{"compound": "process e⁻ + WF4(NH2) → WF4 + NH2⁻ (dissociative attachment, gas phase)", "method": "ωB97M-V//ωB97X-D3(BJ)", "remark": "not checked against measurements", "0 K thermochemical threshold energy [eV]": 2.88}
{"compound": "adsorbate-free Cu(111)", "system": "Br atom (in Br2Ge; bonded to Ge, and to 3 Cu of the surface; one of 2 alike) of reacted GeBr4 (split into Br2Ge (on Cu) and 2 × Br (on Cu)), at a coverage of 1.14/nm²", "method": "r²SCAN ΔSCF on r²SCAN+rVV10 geometries", "remark": "not checked against measurements; other products may be lower", "Br 3d5/2 binding energy shift relative to Br bonded to Ge in gas-phase GeBr4 (work function of the adsorbate-free surface added) [eV]": -2.65, "initial-state component of the Br 3d5/2 binding energy shift with respect to Br bound to Ge in gaseous GeBr4, vacuum-referenced by adding the adsorbate-free surface's work function [eV]": 0.20, "final-state effect on the Br 3d5/2 core-electron binding energy shift from Br bonded to Ge in gaseous GeBr4, with energy scales aligned by adding the adsorbate-free surface's work function [eV]": -2.85}
{"compound": "a-SiO2 with a surface OH coverage of 4.1 per nm²", "system": "reaction O-H* + HfCp(NMe2)3 → O-Hf(C5H5)(NMe2)2* + HNMe2 (HfCp(NMe2)3 = (cyclopentadienyl)tris(dimethylamido)hafnium) at a full inhibitor layer of butyl(dimethylamino)dimethylsilane (bound by SiMe2(nBu)(NMe2) + H* → SiC6H15* + C2H7N; 2.1 per nm²), in-plane cell area 1.45 nm²", "method": "rev-vdW-DF2//r²SCAN+rVV10", "remark": "not checked against measurements; a spectator ligand has slipped on or left its metal; one patch of a glass that a learned potential made; the slab has a lower form", "reaction energy from the separated reactants to the adsorbed products [eV]": 0.24}
{"compound": "a-Si3N4 with 4.3 NH2/nm² and 4.3 NH/nm²", "system": "reaction Mo(C6H6)2 → Mo(C6H6)* + C6H6, 1.16 nm² supercell, gas pressure 10 Pa", "method": "transition-state theory on r²SCAN+rVV10", "remark": "this method missed its lab check on sticking probabilities; a lower path may exist; a structure isn't fully relaxed; its edge-sharing tetrahedra may be unusually reactive; one patch of a glass that a learned potential made; the saddle may be that of another motion; the slab has a lower form", "log10 of the site-normalized net reaction rate in s⁻¹ at 150 °C, with competing channels neglected": -16.2, "log10 of the site-normalized net reaction rate in s⁻¹ at 250 °C, with competing channels neglected": -13.2, "log10 of the site-normalized net reaction rate in s⁻¹ at 350 °C, with competing channels neglected": -11.1, "log10 of the site-normalized net reaction rate in s⁻¹ at 450 °C, with competing channels neglected": -9.6}
{"compound": "H-transfer step from adsorbed CH3CHCH3 to the W(110) surface, CH3CHCH3* → CH3CCH3* + H*", "method": "RPBE//rev-vdW-DF2", "remark": "not checked against measurements", "energy of reaction with all species adsorbed separately [eV]": -0.28}
{"compound": "reaction Ir(C2H4)2(Cp)* + O* → Ir(cyclo[CCHCHCHCH])(C2H4)2* + OH* on Ir(211)", "method": "optB88-vdW//rev-vdW-DF2", "remark": "the same calculation in rev-vdW-DF2 missed its lab check", "activation energy relative to the separately adsorbed reactants [eV]": 1.03}
{"compound": "zincite (ZnO)", "system": "zinc-site ruthenium, charge +1, spin 5/2, about C3v symmetry, nucleus: O with 4 Zn at 1.97 to 2.01 Å, 3.19 Å from the atom with the most spin", "method": "hybrid DFT (HSE06)", "¹⁷O HFC principal value Aii (lowest in magnitude) [MHz]": -0.08, "¹⁷O principal hyperfine coupling constant (middle by magnitude) [MHz]": -0.08, "principal component of A(¹⁷O) with the largest absolute value [MHz]": -1.29, "core spin-polarisation contribution to A_iso(¹⁷O) [MHz]": 0.06}
{"compound": "*AlF2I → *AlFI + *F on the Al/Co-terminated CoAl(110) facet", "method": "harmonic transition-state theory on optB88-vdW//rev-vdW-DF2", "remark": "the same calculation in rev-vdW-DF2 missed its lab check on barriers", "log₁₀ of the surface reaction probability per collision from the gas phase at 300 °C": 0.0}